{"formula": "AlNbO6Sr2", "sg": "I4/m", "xc": "SCAN", "remark": "doubtful", "volume [Å³ per atom]": 11.8}
{"formula": "AlNbO4", "sg": "F-43m", "xc": "r2SCAN meta-GGA", "mean electron mass [electron masses]": 2.38}